{"formula": "InAlPAs", "sg": "Pmm2", "xc": "PBE", "shear modulus (Hill average) [GPa]": 34.94, "Young's modulus (Hill average) [GPa]": 88.79, "Poisson's ratio (Hill average)": 0.271, "Vickers hardness (empirical estimate) [GPa]": 5.277, "longitudinal speed of sound in a polycrystal [km/s]": 5.174}